- MnFe4Ga in #2, (010) surface: RPBE Ead of O using RPBE -0.579 eV
- YZn11 in I41/amd, (210) surface: RPBE (remark: relaxed again to a volume 9% larger than its try's) Ead of O using RPBE -0.74 eV, *CO adsorption energy ΔE from RPBE -0.68 eV, relative adsorption energy Ead(O) − Ead(CO) at the RPBE level -0.07 eV
- Y3TaN4 in #65, (201) surface: RPBE Ead of O using RPBE -1.138 eV
- Ir3S8 in R-3, (10-11) surface, slab: large: RPBE Ead of O using RPBE 1.28 eV
- VWAsP in #31, (011) surface: RPBE Ead of O using RPBE -0.97 eV
- Fe5Co3 in #229, (110) surface: RPBE Ead of O using RPBE -0.505 eV
- Li2BaAu3 in #63, (110) surface: RPBE (remark: relaxed again to a volume 11% larger than its try's) Ead of O using RPBE -1.24 eV
- TiCoNi2 in Amm2, (100) surface: RPBE Ead of O using RPBE -1.085 eV, *OOH adsorption energy ΔE from RPBE 2.71 eV, relative adsorption energy Ead(O) − Ead(OOH) at the RPBE level -3.80 eV
- Nb4GaC2 in #194, (0001) surface, slab: large: RPBE Ead of O using RPBE -2.295 eV
- W3Al2C in P4132: RPBE (remark: −1.76 eV and −2.07 eV on other faces) Ead of O using RPBE -1.344 eV
- Mn3Ir in #194, (0001) surface: RPBE Ead of O using RPBE -1.04 eV, Ead of N using RPBE -0.68 eV, ΔE_N* − ΔE_O* (RPBE) 0.359 eV
- Fe2Co3Ge in #164, (10-12) surface: RPBE Ead of O using RPBE -0.378 eV
- PrZnAl in #12, (001) surface: RPBE Ead of O using RPBE -1.45 eV, *CO adsorption energy ΔE from RPBE -0.87 eV, relative adsorption energy Ead(O) − Ead(CO) at the RPBE level -0.58 eV
- TiTa5C6 in #12: RPBE Ead of O using RPBE -0.302 eV
- GdNiGe in #62, (101) surface: RPBE Ead of O using RPBE -1.594 eV
- Y2Zn2Te in #187, (0001) surface: RPBE Ead of O using RPBE -2.75 eV, Ead of C using RPBE 2.08 eV, ΔE_C* − ΔE_O* (RPBE) 4.83 eV